DFT results

| formula | method | remark | result |
|---|---|---|---|
| LuRh2(111) deposited on CoGa3(111) | r2SCAN+rVV10 | - | work of separation 3.30 J/m²; minimum atom–atom distance between film and substrate 2.46 Å; contact potential difference 0.79 eV |
| Ge2Sb2Te5(0001) deposited on BaGeF6(11-20) | r2SCAN+rVV10 | - | work of separation 0.21 J/m²; minimum atom–atom distance between film and substrate 3.09 Å; interface dipole -0.07 eV |
| Cr(110) on Ni2Si(101) (Co2Si structure) | r2SCAN+rVV10 | - | work of separation 4.22 J/m²; Wad (capped at 2γ_metal) 4.22 J/m²; equilibrium contact angle 70 deg; equilibrium interfacial distance d0 1.65 Å |
| Ni(111) on Mg2SiO4(100) (olivine structure) | r2SCAN+rVV10 | this method failed a lab check: a work of adhesion's change between two substrates | work of separation 1.09 J/m²; Wad (capped at 2γ_metal) 1.09 J/m²; equilibrium contact angle 124 deg |
| YMg(100) deposited on BaTe3(001) | r2SCAN+rVV10 | this method failed a lab check: work of separation | work of separation 2.77 J/m² |
| Pb(111) on NbC(110) (rock salt structure) | r2SCAN+rVV10 | - | work of separation 2.11 J/m²; Wad (capped at 2γ_metal) 0.93 J/m²; equilibrium contact angle 0 deg; equilibrium interfacial distance d0 2.22 Å |
| GeS(100) deposited on CaMg2N2(10-11) | r2SCAN+rVV10 | - | work of separation 0.90 J/m²; minimum atom–atom distance between film and substrate 1.88 Å; interface dipole 1.66 eV |
| Co(0001) deposited on TiO2(101) (anatase structure) | r2SCAN+rVV10 | this method failed a lab check: a work of adhesion's change between two substrates | work of separation 1.11 J/m²; Wad (capped at 2γ_metal) 1.11 J/m²; equilibrium contact angle 124 deg |
| monoclinic MoO2(010) deposited on CdTe(100) | r2SCAN+rVV10 | this method failed a lab check: work of separation | work of separation 0.65 J/m² |
| Ni2Si(100) deposited on GdNbO4(010) | r2SCAN+rVV10 | this method failed a lab check: work of separation | work of separation 1.35 J/m² |
| TaIrTe4(001) deposited on WSi2(001) | r2SCAN+rVV10 | - | work of separation 0.78 J/m²; minimum atom–atom distance between film and substrate 2.63 Å; contact potential difference -0.12 eV |
| BaSnO3(100) deposited on monoclinic Al2O3(100) | r2SCAN+rVV10 | - | work of separation 2.07 J/m²; minimum atom–atom distance between film and substrate 1.93 Å; interface dipole -0.75 eV |